First-principles data

Formula & Case & Functional & Remark & Mean H-Mo ICOHP (added H bonded to 3 Mo) [eV] & Mean H-Mo bond order ICOBI (added H bonded to 3 Mo) \\
\hline
Mo(110) surface carrying 1.2 adsorbed hydrogen atoms per nm², with no termination before adsorption & in-plane supercell area: 0.84 nm2 & r2SCAN+rVV10 & from a provisional projection & -1.59 & 0.23 \\